Calculated properties

With PET-OMAD-S+D3(BJ) (machine-learned potential), we obtain for cubic strontium hydride fluoride (SrHF) (F-43m, No. 216) ((001) in-plane biaxial strain of +1.5%) a volume of 15.8 Å³/atom. With PBE+U, we obtain for VMn2O6 (Cmce) a largest spin moment on one atom of 4.000 μB. With PBEsol, we obtain for trigonal LaBiAl2O6 (lanthanum bismuth aluminum oxide) (P-3m1, No. 164) (remark: doubtful: it includes the strain energy of another functional's geometry) a formation energy of -2.52 eV/atom. With PBEsol, we obtain for a 2D sheet of carbon (C) (under an in-plane biaxial strain of +3%) (remark: doubtful) a work function of 4.55 eV. Calculations on beta-quartz silica (+1.5% [1-100] uniaxial strain) with PET-OMat-S (machine-learned potential) yield an energy relative to the unstrained cell of 1.290 meV/atom and a uniaxial stress, positive in tension of 1.965 GPa. With r2SCAN, we obtain for wolframite-type scandium niobate (P2/c, No. 13) ((001) in-plane biaxial strain of +2%) a lattice constant a of 4.925 Å, a lattice constant b of 5.808 Å, a lattice constant c of 5.014 Å, a density of 4.675 g/cm³, a mean distance to the nearest neighbour of 1.949 Å and a longest distance from O to its first shell of neighbours of 2.248 Å. Calculations on hexagonal ordered Hg0.75Cd0.25 (P6_3/mmc, No. 194) with PBEsol yield a density of states within about 0.2 eV of the Fermi level of 0.270 states/eV per atom. With PET-OMat-S (machine-learned potential), we obtain for monoclinic PdNi3Si4 (palladium nickel silicide) (Pm, No. 6) a lowest optical phonon at the zone centre (negative if imaginary) of 124.8 cm⁻¹. Calculations on monoclinic ordered GeS0.25Te0.75 (Pm, No. 6) ((010) in-plane biaxial strain of +3%) with r2SCAN+rVV10 yield an energy relative to the unstrained cell of 9.578 meV/atom and a mean in-plane stress, positive in tension of 1.905 GPa. Calculations on tetragonal Li8O3S (P-42m, No. 111) with MACE-MPA-0 (machine-learned potential) yield a lowest optical phonon at the zone centre (negative if imaginary) of -143.0 cm⁻¹. With PBEsol, we obtain for cubic Ba2TiReO6 (barium titanium rhenium oxide) (Fm-3m, No. 225) a net magnetic moment of 0.04 μB/atom. With PBEsol, we obtain for trigonal AlInAsSb (P3m1, No. 156) ((10-10) in-plane biaxial strain of +0.75%) a lattice constant c of 7.136 Å, a density of 4.869 g/cm³, a mean distance to the nearest neighbour of 2.565 Å, a shortest distance from Sb to its first shell of neighbours of 2.658 Å, a longest distance from Sb to its first shell of neighbours of 2.834 Å and a strain normal to the (10-10) plane of -0.557 %. Calculations on Pb2ZrTiO6 (Pmm2) (started as Pmm2) with r2SCAN (remark: doubtful) yield a hole mass (harmonic mean over directions) of 0.560 m_e. With PBEsol, we obtain for rhombohedral ordered InP0.5As0.5 (R3m, No. 160) a lowest optical phonon at the zone centre (negative if imaginary) of 45.20 cm⁻¹. Calculations on cubic BaPbTi2O6 (barium lead titanium oxide) (Fm-3m, No. 225) with HSE06 yield a calculated band gap of 3.07 eV. Calculations on orthorhombic CoNiB (cobalt nickel boride) (Fmmm, No. 69) with LDA yield a net magnetic moment of 0.11 μB/atom.